{"compound": "Magnéli phase tetravanadium heptoxide", "method": "HSEsol", "local spin moment on V [Bohr magnetons]": 1.45}
{"compound": "gallium bromide (GaBr3)", "space_group": "P2_1/c, No. 14", "method": "PBE+D3", "cell parameter a [Å]": 8.907, "lattice parameter b [Å]": 5.591, "c lattice constant [Å]": 10.992, "unit-cell angle β [°]": 107.68}
{"compound": "rock-salt KBr", "space_group": "Fm-3m", "system": "on the r2SCAN+rVV10 structure", "method": "QSGW", "calculated band gap [eV]": 8.60, "lab value": "band gap = 7.6 eV"}
{"compound": "aluminium tungstate (Al2W3O12)", "space_group": "Pbcn, No. 60", "method": "r²SCAN+rVV10", "cell volume per atom [Å^3/atom]": 15.1}
{"compound": "chromite (FeCr2O4)", "method": "r²SCAN0", "local spin moment on Fe [Bohr magnetons]": 3.37, "local spin moment on Cr [Bohr magnetons]": 2.48}
{"compound": "gamma-titanium monoaluminide", "method": "vdW-DF-cx", "magnetic moment per atom [μ_B/atom]": 0.00}
{"compound": "orthorhombic europium manganite", "method": "vdW-DF2", "magnetic moment per atom [μ_B/atom]": 0.60}
{"compound": "L12 scandium trialuminide", "method": "PBE+D3", "cell parameter a [Å]": 4.049, "lab value": "a = 4.106 Å (L12)"}